{"formula": "LaO(O2)", "sg": "P-4m2", "xc": "DFT (r2SCAN)", "volume [Å³ per atom]": 14.3}
{"formula": "YCoSi", "sg": "P4/nmm", "xc": "DFT (r2SCAN)", "volume [Å³ per atom]": 17.5}